First-principles data

Formula, Space group, System, Theory, Remark, Vacuum work function [eV]
Cu2LaMg, -, "slab model of the (10-10) surface, about 8 Å thick, with Co for the outermost Cu", DFT-HSE06, doubtful, 2.95
Cu5CoTi6 (0 0 1), C2/m, 18.9 Å film, DFT (LDA), doubtful, 3.75